First-principles data

Task: estimate the HSEsol result for L12 Sc₃In.
Answer: elastic stiffness constant C44 41.06 GPa, Poisson's ratio (Voigt–Reuss–Hill average) 0.314, polycrystalline longitudinal sound velocity 4.880 km s⁻¹, transverse sound velocity vt of the polycrystalline aggregate 2.544 km s⁻¹ and θD^el 299.3 K
Experimentally, Sc3In (P63/mmc) has a Debye temperature of 343 K (from elastic constants, sound velocity).